According to PET-OMat-S (machine-learned potential), Fe6ZnSi (space group #166) has a lowest Γ-point phonon frequency excluding acoustic modes (imaginary reported as negative) of 136.3 cm^-1.
At the MACE-MPA-0 (machine-learned potential) level, FePdB2 (space group #74) shows a lowest Γ-point phonon frequency excluding acoustic modes (imaginary reported as negative) of 83.55 cm^-1.
According to MACE-MPA-0 (machine-learned potential), Fe3Mn2PdNi6 (space group #25) has a lowest Γ-point phonon frequency excluding acoustic modes (imaginary reported as negative) of 97.91 cm^-1.
At the MACE-MPA-0+D3(BJ) (machine-learned potential) level, In3GaSe3S (space group #8) shows a lowest Γ-point phonon frequency excluding acoustic modes (imaginary reported as negative) of 45.78 cm^-1.
At the PET-OMat-S (machine-learned potential) level, AgCu5 (space group R32) shows a lowest Γ-point phonon frequency excluding acoustic modes (imaginary reported as negative) of 84.38 cm^-1.
At the PET-OMat-S (machine-learned potential) level, ordered Hf0.75Zr0.25Fe2 (space group #160) shows a lowest Γ-point phonon frequency excluding acoustic modes (imaginary reported as negative) of 75.31 cm^-1.
According to DFT-PBEsol, NbIrCu4 (space group F-43m) has a lowest Γ-point phonon frequency excluding acoustic modes (imaginary reported as negative) of 96.25 cm^-1.
According to DFT-r2SCAN, UAu2 (space group #191) (remark: not the ground state; doubtful: it relaxed to a cell whose proportions differ from the given one's by over 8%) has a lowest Γ-point phonon frequency excluding acoustic modes (imaginary reported as negative) of 67.31 cm^-1.
According to SevenNet-0 (machine-learned potential), SmMn2Ga2 (space group #139) (remark: not the ground state) has a lowest Γ-point phonon frequency excluding acoustic modes (imaginary reported as negative) of 96.93 cm^-1.
At the SevenNet-0 (machine-learned potential) level, Ti5MoCo4 (space group #123) shows a lowest Γ-point phonon frequency excluding acoustic modes (imaginary reported as negative) of 42.79 cm^-1.
According to SevenNet-l3i5 (machine-learned potential), CsTlRuF6 (space group #216) has a lowest Γ-point phonon frequency excluding acoustic modes (imaginary reported as negative) of -48.12 cm^-1.
At the PET-OMAD-S (machine-learned potential) level, CdTiBr6 (space group #148) shows a lowest Γ-point phonon frequency excluding acoustic modes (imaginary reported as negative) of 40.34 cm^-1.
At the MACE-MPA-0 (machine-learned potential) level, TaTi3C2Si2 (space group #25) shows a lowest Γ-point phonon frequency excluding acoustic modes (imaginary reported as negative) of 81.25 cm^-1.
At the WC level, Sr2Ca2Sb2Se (space group #139) shows a lowest Γ-point phonon frequency excluding acoustic modes (imaginary reported as negative) of 15.60 cm^-1.
At the PET-OMAD-S (machine-learned potential) level, ordered ScSe0.2S0.8 (space group #71) shows a lowest Γ-point phonon frequency excluding acoustic modes (imaginary reported as negative) of 88.42 cm^-1.
According to PET-OMat-S (machine-learned potential), TiCo2B4 (space group #71) has a lowest Γ-point phonon frequency excluding acoustic modes (imaginary reported as negative) of 204.6 cm^-1.